Calculated properties

compound & case & theory & remark & initial-state ΔBE(Ga 2p) vs. defect-free crystal (single atom at r = 4.2 Å from defect center) [eV] \\
\hline
monoclinic Ga$_2$O$_3$ & germanium–hydrogen defect pair ($\mathrm{Ge_{Ga}}$–$\mathrm{H_{i}}$), charge 0, on the Ga site with 4 O at 1.84 to 1.87 Å & r2SCAN & such values missed their lab check, which had only other elements & 0.15 \\